| Formula | Symmetry | Case | Method | Remark | Surface formation energy [J m⁻²] |
|---|---|---|---|---|---|
| scandium aluminum oxide ScAl7O12 | Pc, #7 | (011)-oriented surface | DFT (r2SCAN) | - | 1.81 |
| intermetallic LiTa3Os4 | P4/mmm, #123 | (201)-oriented surface | DFT (r2SCAN) | - | 3.35 |
| intermetallic LaNi2Al3 | P6/mmm, #191 | (11-21)-oriented surface, spin-unpolarized | DFT (r2SCAN) | - | 1.47 |
| BeInSiN3 | Cc, #9 | (100)-oriented surface | DFT (r2SCAN) | may be polar | 1.82 |
| intermetallic Ta4PtZn2 | P6_222, #180 | (10-13)-oriented surface | DFT (r2SCAN) | - | 2.51 |
| indium aluminum oxide InAlO3 | Pna2_1, #33 | (011)-oriented surface | DFT (r2SCAN) | - | 1.13 |
| KBa3ZnTa3N8 | P21/c | (001) surface | DFT (r2SCAN) | perhaps lowered by a distortion | 1.08 |
| gallium germanide Ga8Ge | Fmmm, #69 | (031)-oriented surface | DFT (r2SCAN) | - | 0.54 |
| magnesium manganese nitride MgMnN2 | I-42d, #122 | (112)-oriented surface | DFT (r2SCAN) | - | 1.31 |
| calcium copper selenide CaCu2Se2 | P-3m1, #164 | (01-12)-oriented surface | DFT (r2SCAN) | - | 0.37 |
| copper(II) molybdate-III | - | (110)-oriented surface | r²SCAN+U+rVV10 | - | 0.89 |
| TaNb2MoIr2Pt6 | Pmm2, #25 | (113)-oriented surface | DFT (r2SCAN) | - | 2.49 |